Calculated properties

[PET-OMat-S (machine-learned potential)] BiSnCu3Ag3 (space group Pmm2): volume = 18.1 Å³/atom
[r2SCAN] VTiGe2Si2 (space group C2), shear strain of +2.4% between the [010] and [100] directions: density of states within about 0.2 eV of the Fermi level = 0.340 states/eV per atom, energy relative to the unstrained cell = 2.869 meV/atom, shear stress = 2.704 GPa